Calculated properties

*CH3NC(CH3)NC → *CH2NC(CH3)NC + *H on the Co/Si-terminated CoSi(100) facet / RPBE//rev-vdW-DF2 (remark: not checked against measurements) / ΔE of reaction with adsorbates at infinite separation: 0.33 eV
bare Mo(110), reaction MoCl5 → MoCl4* + Cl* at a full inhibitor layer of butyl(dimethylamino)dimethylsilane (bound by SiMe2(nBu)(NMe2) → SiC8H20N* + ½ H2; 2.0 per nm²), 1.54 nm² cell / optB88-vdW//r2SCAN+rVV10 (remark: not checked against measurements; other bonds change too; the inhibitors move aside, over an unknown barrier) / ΔEr for forming the adsorbed products from the non-interacting reactants: -5.97 eV
OH-terminated amorphous Al2O3 (7.2 OH nm⁻²), reaction Mo(C6H6)2 → Mo(C6H6)* + C6H6, lateral cell area: 1.11 nm² / r2SCAN+rVV10 (remark: not checked against measurements; a structure isn't fully relaxed; one patch of a glass that a learned potential made; other bonds change too; the slab has a lower form) / net reaction energy with reactants and products at infinite separation: 0.82 eV
reaction Al(CH3CH(CH2)CH3)2(N(CH3)2)* → Al(CH3CH(CH2)CH3)2* + N(CH3)2* on Al-terminated Al3Ti(110) / optB88-vdW//rev-vdW-DF2 (remark: this method puts whole depositions too far uphill) / ΔE of reaction with adsorbates at infinite separation: 0.01 eV
cyclo[CCH(O)CH2CH2CCHCH2CH]* + * → cyclo[CCH(O)CH2CH2CCHCHCH]* + H* over Rh(111) / r2SCAN+rVV10//rev-vdW-DF2 (remark: not checked against measurements; the slab's lower magnetic state isn't used) / ΔE of reaction with adsorbates at infinite separation: -0.76 eV
reaction CCCHCHCHO* + O* → CCCHCCHO* + OH* on the Cu(111) surface / RPBE//rev-vdW-DF2 (remark: not checked against measurements) / ΔE of reaction with adsorbates at infinite separation: 0.12 eV
reaction Al(N(CH3)2)(EtCp)* → Al(N(CH3)2)* + (EtCp)* on Al/Ir-terminated IrAl(110) / RPBE//rev-vdW-DF2 (remark: this method puts whole depositions too far uphill) / ΔE of reaction with adsorbates at infinite separation: -0.31 eV
reaction of adsorbed H2 with adsorbed O to form adsorbed OH and adsorbed H on ruthenium (0001) / RPBE//rev-vdW-DF2 (remark: not checked against measurements) / ΔE of reaction with adsorbates at infinite separation: 0.01 eV